Calculated properties

When In1 Mg1 O1 Y2 (P4/mmm, #123) is calculated with DFT (r2SCAN) (remark: doubtful: the cell and its end members may not have kept one structure), the ΔE_mix vs. Pm-3m MgY3O and Pm-3m MgIn3O is -237.2 meV/atom.